Simulation summary

| compound | case | method | remark | minimum bond distance r_min(Ru–Ru) [angstrom] | length of the longest ruthenium–ruthenium bond [angstrom] | interatomic distance of the Ru-S bond (substrate to adsorbate) [angstrom] |
|---|---|---|---|---|---|---|
| bare Ru(0001) | surface Ru atom (bonded to 9 Ru, and to S of the adsorbate; level with the adsorbate-free surface's top heavy atom; one of 2 alike) beside intact adsorbed SF4, coverage 0.99 per nm² | r2SCAN+rVV10 | at best metastable, as a reacted form is lower | 2.61 | 2.72 | 2.36 |